Computed values

formula  case  functional  electronic energy of the quartet relative to the doublet [eV]
gaseous Fe(CO)3(py)⁻  doublet, anion of: tricarbonyl(pyridine)iron  B2GP-PLYP-D3(BJ)//ωB97X-D3(BJ)  0.33